DFT results

Compound  Case  Theory  Remark  Energy to release H into an interstitial site 6.8 Å into 4H-SiC, Fermi level at the 4H-SiC valence-band maximum [eV]  E_b (positive = bound) vs. H_i at 6.8 Å depth in 4H-SiC, E_F = (E_V + E_C)/2 of 4H-SiC [eV]  Binding energy of H (positive for bound) referenced to the H interstitial 6.8 Å deep in 4H-SiC, E_F at the conduction-band minimum of 4H-SiC [eV]
Al on Si's site with added H near the interface of nitrided SiO2 on 4H-SiC(11-20)  2.1 Å into the 4H-SiC from interface 1  DFT-HSE06  one site in one model; its depth differs with its charge; not checked against measurements  2.65  2.92  0.25